First-principles data

We ran r2SCAN+rVV10 on a film of Pd(111) on BeAl₂O₄(100) (remark: this method failed a lab check: a work of adhesion's change between two substrates) and found that its interfacial cleavage energy is 1.60 J m-2, its work of adhesion (lesser of the work of separation and twice the metal surface energy) is 1.60 J m-2 and its wetting angle is 98.7 degrees.
When Fm3̄m TiC(100) on top of P6₃/mmc Mg(101̄1) is calculated with r2SCAN+rVV10, the work of separation (WoS) is 2.15 J m-2, the closest atomic contact across the interface is 2.15 Å and the work function difference (TiC minus Mg) is 0.748 eV.
When Cmcm TaB(010) on top of Fm3̄m ScN(100) is calculated with r2SCAN+rVV10 (remark: this method failed a lab check: work of separation), the work of separation (WoS) is 4.77 J m-2.
When R3̄m CaCN₂(112̄0) on top of I4̄2d ZnGeP₂(101), lattice match 3 is calculated with r2SCAN+rVV10, the work of separation (WoS) is 0.920 J m-2, the closest atomic contact across the interface is 2.00 Å and the interface dipole Δ is -1.35 eV.